1. 3C-gallium monophosphide, V_Ga, charge -1, spin 1, about C3v symmetry, nucleus: Ga with 4 P at 2.33 to 2.39 Å, 4.44 Å from the atom with the most spin, mean of 3 alike: DD-PBE0 on HSE06 geometries (remark: rough, as it's sensitive to the k-mesh; the isotropic part lacks core polarization) gallium-69 contact hyperfine constant 5.26 MHz, ⁶⁹Ga anisotropic hyperfine parameter b (A∥ = a + 2b) 1.11 MHz
2. β-Ga2O3 (space group C2/m), vacancy of Ga, charge +1, spin 1, on the Ga site with 4 O at a mean 1.84 Å, about C1 symmetry, nucleus: Ga with 6 O at 1.90 to 2.12 Å, 1.97 Å from the atom with the most spin: r2SCAN on HSE06 geometries (remark: a lower, rearranged state exists; the state is in doubt; the isotropic part lacks core polarization; in a test radical the isotropic part was over 25% off the all-electron value) gallium-69 contact hyperfine constant -43.6 MHz, ⁶⁹Ga anisotropic hyperfine parameter b (A∥ = a + 2b) -0.55 MHz
3. α-gallium mononitride, Al_Ga-N_i associate, charge +1, spin 1, about Cs symmetry, nucleus: Ga with 4 N at 1.96 Å, 2.92 Å from the atom with the most spin: PBEsol on HSE06 geometries (remark: the isotropic part lacks core polarization) gallium-69 contact hyperfine constant -6.77 MHz, ⁶⁹Ga anisotropic hyperfine parameter b (A∥ = a + 2b) 0.69 MHz
4. InGaZnO4 (space group P2/m), Pt on Ga's site, Ga and Zn ordered in rows, charge 0, spin 1/2, about Cs symmetry, nucleus: Ga with 5 O at 1.88 to 2.14 Å, 5.46 Å from the atom with the most spin: DD-PBE0 on HSE06 geometries (remark: the isotropic part lacks core polarization) gallium-69 contact hyperfine constant 7.50 MHz, ⁶⁹Ga anisotropic hyperfine parameter b (A∥ = a + 2b) 0.45 MHz
5. zinc-blende GaAs (space group F-43m), vacancy of As next to interstitial H, charge -1, spin 1/2, about C1 symmetry, nucleus: Ga with 3 As at 2.48 to 2.50 Å and 1 H at 2.56 Å, with the most spin: DD-PBE0 on HSE06 geometries (remark: this charge is never the stable one; the isotropic part lacks core polarization) gallium-69 contact hyperfine constant 2029 MHz, ⁶⁹Ga anisotropic hyperfine parameter b (A∥ = a + 2b) 61.5 MHz
6. α-quartz SiO2 (space group P3221), Ga on Si's site next to interstitial H, charge +1, spin 1/2, about C1 symmetry, nucleus: Ga with 4 O at 1.74 to 1.92 Å, part of the defect, 1.91 Å from the atom with the most spin: r2SCAN on HSE06 geometries (remark: HSE06, which gave the structure, may spread the hole too far; the isotropic part lacks core polarization; in a test radical the isotropic part was over 25% off the all-electron value) gallium-69 contact hyperfine constant -92.6 MHz, ⁶⁹Ga anisotropic hyperfine parameter b (A∥ = a + 2b) 2.10 MHz